Compound & Case & Method & Remark & Insertion energy relative to bulk Pt [eV] & Transition-state solution energy for the easiest hop, relative to bulk platinum [eV] \\
\hline
added Pt atom in a-Ni$_{50}$Zr$_{50}$ & relaxed from the largest voids, site-averaged & PBEsol on r2SCAN geometries & not checked against measurements; a learned potential made the glass & -1.49 & -0.35 \\